Compound  Case  Method  Remark  Segregation energy from the film's middle (negative if favorable) [eV per La]
slab model of the orthorhombic Pca21 HfO₂ (100) surface (free-standing, 6 cation layers)  polar axis c, 1×2 cell, bare, doped with 2 La for Hf and 1 O vacancy per 51 Å² cell, dopants in the second cation layer  r2SCAN on r2SCAN+rVV10 geometries  the same calculation in r2SCAN+rVV10 missed its lab check; includes a move of the O vacancy to the surface; the doped film is only metastable with the dopants in the middle  -0.346